DFT results

With PBEsol, we obtain for ruthenium replacing indium (Ru_In) in Pd3In (space group #221) (substitution level 1/8) a density of states within about 0.4 eV of the Fermi level of 0.776 states/eV per atom, a spin polarisation near the Fermi level of 1.54 % and a largest spin moment on one atom of 1.217 μB.
With HSE06, we obtain for HfTiBi (space group #62) (remark: doubtful: it includes the strain energy of another functional's geometry) a formation energy of -0.24 eV/atom.
Calculations on a sheet of MoSeTe (space group Pnnm) (1 layer) with HSE06+D3 yield a calculated smallest direct gap of 1.838 eV.
With SCAN+rVV10, we obtain for Ti4InSiC2 (space group #187) a density of states within about 0.4 eV of the Fermi level of 0.369 states/eV per atom.
Calculations on a neutral zinc monovacancy (V_Zn) (site 2 of 4) in Mg3IrZn8 (space group #8) (supercell size: 36 atoms, reference: pure elements) with HSE06 (remark: doubtful: it includes the strain energy of another functional's geometry) yield a formation energy of 0.63 eV.
Calculations on the (11-20) face of Sc4Pd2AuIn (space group #166) (film 7.1 angstroms in thickness) with PBEsol yield a work function of 3.75 eV.
With HSE06, we obtain for the (110) face of Sr4Mg5La (space group #123) (film 11.5 angstroms in thickness) (remark: doubtful: it includes the strain energy of another functional's geometry) a surface energy of 0.54 J/m2.
Calculations on Ba5Sr2 (space group #166) with HSE06 (remark: doubtful: it includes the strain energy of another functional's geometry) yield a formation energy of 0.01 eV/atom.
Calculations on the (001) face of Ti5Ru6As (space group #71) (film 6.4 angstroms in thickness) with PBEsol yield a density of states within about 0.2 eV of the Fermi level of 0.793 states/eV per atom.
With PBEsol, we obtain for In3GaAl4Sb8 (space group #6) (remark: doubtful: the gap is so narrow that the bands may be inverted) an electron effective mass of 0.04 m_e.
With HSE06, we obtain for the (11-20) surface of SrSn2Te3 (space group P-3m1) (9.0 Å film) an electron affinity of 2.91 eV.
Calculations on the (110) face of KNaPdSe2 (space group #36) (film 7.1 angstroms in thickness) with HISS yield an ionization potential of 4.34 eV.
Calculations on a (0001) slab of HfSi2 (~11 Å thick) with HSEsol yield a calculated band gap of 0.00 eV.
Calculations on the (100) surface of Rb2VCl3F (space group Immm) (4.2 Å film) with r2SCAN+D3(BJ)-ATM (remark: not the ground state) yield a calculated band gap of 1.86 eV.
Calculations on VNiGa (space group P63/mmc) with r2SCAN+SOC yield a density of states within about 0.2 eV of the Fermi level of 0.948 states/eV per atom.
With PBEsol, we obtain for Mo2CuAl3 (space group #194) a density of states within about 0.4 eV of the Fermi level of 0.476 states/eV per atom.